Calculated properties

compound & space group & system & method & workfunction [eV] \\
\hline
orthorhombic AuCaSr2(100) slab & Pnma, #62 & 11.9-Å-thick slab & PBEsol & 2.68 \\